Calculated properties

* bare Ru(0001), surface Ru atom (bonded to 9 Ru, and to Si and I of the adsorbate; 0.1 Å above the adsorbate-free surface's top heavy atom) beside reacted SiI4 (split into Si (on Ru) and 4 × I (on Ru)), coverage 0.99 per nm²: PBEsol ΔSCF on r2SCAN+rVV10 geometries (remark: its lab check passed, but had no case like this; other products may be lower) BE(Ru 3d5/2) relative to the Fermi edge with single-line experimental calibration 279.69 eV, ΔBE(Ru 3d5/2) vs. the substrate peak -0.30 eV